First-principles data

| formula | space group | system | experimental value | theory | remark | result |
|---|---|---|---|---|---|---|
| K2Mg2SbBi | P4mm | - | - | r2SCAN | - | formation energy -0.68 eV/atom |
| TiPt2S2Se4 | P-3m1 | -1% biaxial strain in the (0001) plane | - | GFN1-xTB (tight binding) | doubtful: it relaxed to a cell whose proportions differ from the given one's by over 8% | density of states within about 0.2 eV of the Fermi level 1.205 states/eV per atom; energy relative to the unstrained cell 1.217 meV/atom; mean in-plane stress, positive in tension -0.900 GPa |
| SnPb3Se4 | I4/mmm | - | - | MACE-MPA-0 (machine-learned potential) | - | formation energy -0.54 eV/atom |
| CrV2CN2 | I4/mmm | on the lattice of CrNb2CN2 | - | v2-sregTM | doubtful | net magnetic moment 0.19 μB/atom |
| MoTa5 | Cmmm | - | - | HSE06 | - | calculated band gap 0.00 eV |
| Cu5Rh | P-3m1 | - | - | MACE-MPA-0 (machine-learned potential) | - | volume 12.6 Å³/atom |
| Ni7PtCoFe3 | Pmmm | - | - | MACE-MPA-0 (machine-learned potential) | - | volume 11.7 Å³/atom |
| V5S4 | I4/m | +2.4% biaxial strain in the (100) plane, other dimensions held | - | r2SCAN | - | mean distance to the nearest neighbour 2.376 Å; shortest distance from V to its first shell of neighbours 2.349 Å; longest distance from V to its first shell of neighbours 2.652 Å |
| Mn6CrV5 | Immm | - | - | r2SCAN | - | lattice constant a 4.027 Å; lattice constant b 5.687 Å; lattice constant c 12.06 Å; density 7.651 g/cm³; mean distance to the nearest neighbour 2.449 Å |
| A15 AuNb3 | - | -1.2% biaxial strain in the (001) plane | - | AM05 | - | density of states within about 0.2 eV of the Fermi level 1.447 states/eV per atom |
| TiVO3 | R3c | - | - | PBE+U | - | lattice constant a 5.154 Å; lattice constant c 14.15 Å |
| chalcopyrite CdGeAs2 | - | - | formation enthalpy = -64.8 kJ/mol | WC | doubtful: it includes the strain energy of another functional's geometry | formation energy -0.05 eV/atom |
| MgSrBaS2I2 | I4mm | - | - | HSE06 | - | volume 30.8 Å³/atom |
| NiPd2RuSi4 | Pm | -1% uniaxial strain along [010] | - | r2SCAN | - | longest distance from Ru to its first shell of neighbours 2.514 Å; mean transverse strain 0.310 % |
| PtSn3SSe7 | Cm | - | - | r2SCAN+rVV10 | - | volume 24.7 Å³/atom |
| Cr4Al3 | I4/mmm | +0.8% biaxial strain in the (001) plane | - | TASK | doubtful | calculated band gap 0.00 eV |
| MgCd3Zn2Se6 | Cm | -1.5% biaxial strain in the (001) plane, other dimensions held | - | sX-LDA | - | calculated band gap 1.77 eV |
| YSiO | R-3m | - | - | PBEsol | - | lowest optical phonon at the zone centre (negative if imaginary) 129.3 cm⁻¹; onset of strong absorption (10 per μm) 1.732 eV; reflectance at 589 nm 38.03 %; refractive index at 589 nm 3.949; extinction coefficient at 589 nm 0.999; refractive index at 193 nm 1.542 |
| NiPtIr2 | P4/mmm | - | - | PBEsol+DMFT | - | largest lasting moment of a d shell in the paramagnet 0.136 μB; largest instantaneous moment of a d shell 1.079 μB; mass enhancement of the quasiparticles 1.130 |
| CaSrN4 | C2 | - | - | M11-L | - | density of states within about 0.2 eV of the Fermi level 0.469 states/eV per atom |
| CoRhMnSi | F-43m | -2% biaxial strain in the (001) plane | - | PBEsol | - | orbital moment of the most magnetic element 0.020 μB; energy relative to the unstrained cell 8.528 meV/atom; mean in-plane stress, positive in tension -5.461 GPa |
| FeBa3Sb2O6 | P-3m1 | - | - | CHGNet 0.3.0 (machine-learned potential) | - | bulk modulus 47 GPa |
| Li2O | P42/mnm | - | Li2O (anti-fluorite, Fm-3m): formation enthalpy = -142.6 kcal/mol (298 K) | MACE-MPA-0 (machine-learned potential) | - | formation energy -1.86 eV/atom |
| SnTe | I4/mmm | - | SnTe (NaCl structure (B1), Fm-3m): formation enthalpy = -61.2 kJ/mol (298 K) | RPA@r2SCAN | - | formation energy -0.20 eV/atom |